{"formula": "Ni3Si", "sg": "Pm-3m", "case": "L12 structure, in tension along [100], other stresses relaxed", "xc": "r2SCAN meta-GGA", "remark": "run without spin, though a magnetic state lies lower at the highest stress; past the first instability in r2SCAN", "σ_true (tension, ε = 20%) [GPa]": 39.5, "σ_true (tension, ε = 22.5%) [GPa]": 41.5, "σ_true (tension, ε = 25%) [GPa]": 43.0, "σ_true (tension, ε = 27.5%) [GPa]": 43.5, "σ_true (tension, ε = 30%) [GPa]": 43.6, "σ_true (tension, ε = 32.5%) [GPa]": 43.4}
{"formula": "Co", "sg": "P63/mmc", "case": "in tension along [10-10], other stresses relaxed", "xc": "RPBE", "remark": "past the first instability in PBEsol", "σ_true (tension, ε = 12.5%) [GPa]": 20.9, "σ_true (tension, ε = 15%) [GPa]": 22.4, "σ_true (tension, ε = 17.5%) [GPa]": 23.4, "σ_true (tension, ε = 20%) [GPa]": 24.2, "σ_true (tension, ε = 22.5%) [GPa]": 24.6, "σ_true (tension, ε = 25%) [GPa]": 24.7}
{"formula": "CdS", "sg": "F-43m", "case": "in tension along [110], other stresses relaxed", "xc": "DFT (PBEsol)", "σ_true (tension, ε = 15%) [GPa]": 5.78, "σ_true (tension, ε = 17.5%) [GPa]": 5.97, "σ_true (tension, ε = 20%) [GPa]": 5.89, "σ_true (tension, ε = 22.5%) [GPa]": 4.81}
{"formula": "ZrN", "sg": "Fm-3m", "case": "under a constant hydrostatic tension of 2 GPa, in tension along [111], other stresses relaxed, stress and strain counted from the hydrostatic state", "xc": "DFT (PBEsol)", "σ_true (tension, ε = 15%) [GPa]": 46.5, "σ_true (tension, ε = 17.5%) [GPa]": 53.5}
{"formula": "InP", "sg": "F-43m", "case": "ordered alloy with Te on 1 of 8 P sites, neutral In8P7Te cell of symmetry F-43m, in tension along [111], other stresses relaxed", "xc": "DFT (PBEsol)", "σ_true (tension, ε = 15%) [GPa]": 9.57, "σ_true (tension, ε = 17.5%) [GPa]": 9.89, "σ_true (tension, ε = 18.8%) [GPa]": 9.69, "σ_true (tension, ε = 20%) [GPa]": 9.10}
{"formula": "Ru", "sg": "P63/mmc", "case": "in tension along [2-1-13], other stresses relaxed", "xc": "r2SCAN meta-GGA", "σ_true (tension, ε = 1%) [GPa]": 5.11, "σ_true (tension, ε = 2.5%) [GPa]": 12.1, "σ_true (tension, ε = 5%) [GPa]": 21.8}
{"formula": "BaF2", "sg": "Fm-3m", "case": "fluorite-type structure, in tension along [111], other stresses relaxed", "xc": "DFT (PBEsol)", "σ_true (tension, ε = 1%) [GPa]": 0.68, "σ_true (tension, ε = 2.5%) [GPa]": 1.66, "σ_true (tension, ε = 5%) [GPa]": 3.13, "σ_true (tension, ε = 7.5%) [GPa]": 4.29, "σ_true (tension, ε = 10%) [GPa]": 5.12, "σ_true (tension, ε = 12.5%) [GPa]": 5.55}
{"formula": "gallium antimonide", "sg": "F-43m", "case": "pulled along [111] under a steady isostatic pressure of 4 GPa, otherwise free to deform, stress and strain zeroed after pressurization", "xc": "RPBE", "σ_true (tension, ε = 15%) [GPa]": 10.8, "σ_true (tension, ε = 17.5%) [GPa]": 11.4, "σ_true (tension, ε = 20%) [GPa]": 11.7, "σ_true (tension, ε = 22.5%) [GPa]": 11.8, "σ_true (tension, ε = 25%) [GPa]": 11.6, "σ_true (tension, ε = 27.5%) [GPa]": 11.2}
{"formula": "calcium oxide", "sg": "Fm-3m", "case": "under [100] uniaxial tensile stress", "xc": "RPBE", "remark": "past the first instability in r2SCAN", "σ_true (tension, ε = 10%) [GPa]": 7.96, "σ_true (tension, ε = 12.5%) [GPa]": 8.56, "σ_true (tension, ε = 15%) [GPa]": 8.86, "σ_true (tension, ε = 17.5%) [GPa]": 8.93, "σ_true (tension, ε = 20%) [GPa]": 8.83, "σ_true (tension, ε = 22.5%) [GPa]": 8.61}
{"formula": "tantalum nitride", "sg": "P-62m", "case": "ε-phase, [0001] tension, all other stress components relaxed", "xc": "RPBE", "remark": "past the first instability in r2SCAN", "σ_true (tension, ε = 20%) [GPa]": 59.1, "σ_true (tension, ε = 22.5%) [GPa]": 62.3, "σ_true (tension, ε = 25%) [GPa]": 65.1, "σ_true (tension, ε = 27.5%) [GPa]": 67.3, "σ_true (tension, ε = 30%) [GPa]": 68.9, "σ_true (tension, ε = 32.5%) [GPa]": 69.2}
{"formula": "SiC", "sg": "F-43m", "case": "in uniaxial strain normal to (111), lateral lattice held", "xc": "RPBE", "σ_true (tension, ε = 16.5%) [GPa]": 41.8, "σ_true (tension, ε = 18%) [GPa]": 39.4}
{"formula": "sodium chloride", "sg": "Fm-3m", "case": "under [111] uniaxial tensile stress", "xc": "DFT (PBEsol)", "remark": "past the first instability in r2SCAN", "σ_true (tension, ε = 52.5%) [GPa]": 12.3, "σ_true (tension, ε = 55%) [GPa]": 12.2, "σ_true (tension, ε = 57.5%) [GPa]": 12.2, "σ_true (tension, ε = 60%) [GPa]": 12.0, "σ_true (tension, ε = 62.5%) [GPa]": 11.8}
{"formula": "BeO", "sg": "P63mc", "case": "wurtzite structure, in tension along [0001], other stresses relaxed", "xc": "DFT (PBEsol)", "σ_true (tension, ε = 1%) [GPa]": 4.45, "σ_true (tension, ε = 2.5%) [GPa]": 10.8, "σ_true (tension, ε = 5%) [GPa]": 20.5, "σ_true (tension, ε = 7.5%) [GPa]": 28.3, "σ_true (tension, ε = 8.8%) [GPa]": 31.1, "σ_true (tension, ε = 10%) [GPa]": 33.3}
{"formula": "titanium dioxide", "sg": "I4_1/amd", "case": "anatase structure, uniaxial tension along [110], all other stress components relaxed", "xc": "RPBE", "remark": "past the first instability in r2SCAN", "σ_true (tension, ε = 22.5%) [GPa]": 30.7, "σ_true (tension, ε = 25%) [GPa]": 32.7, "σ_true (tension, ε = 27.5%) [GPa]": 34.3, "σ_true (tension, ε = 30%) [GPa]": 35.6, "σ_true (tension, ε = 32.5%) [GPa]": 36.5, "σ_true (tension, ε = 35%) [GPa]": 37.2}
{"formula": "Mo", "sg": "Im-3m", "case": "ordered alloy with Mg on 1 of 16 Mo sites, neutral Mo15Mg cell of symmetry Pm-3m, in tension along [100], other stresses relaxed", "xc": "r2SCAN meta-GGA", "σ_true (tension, ε = 13.6%) [GPa]": 26.8, "σ_true (tension, ε = 15%) [GPa]": 26.4, "σ_true (tension, ε = 17.5%) [GPa]": 24.8}
{"formula": "barium stannate", "sg": "Pm-3m", "case": "cubic perovskite structure, stretched along [100] with the remaining stresses relaxed to zero", "xc": "DFT (PBEsol)", "remark": "past the first instability in r2SCAN", "σ_true (tension, ε = 7.5%) [GPa]": 13.0, "σ_true (tension, ε = 10%) [GPa]": 15.4, "σ_true (tension, ε = 12.5%) [GPa]": 17.2, "σ_true (tension, ε = 15%) [GPa]": 18.4, "σ_true (tension, ε = 17.5%) [GPa]": 19.1, "σ_true (tension, ε = 20%) [GPa]": 19.6}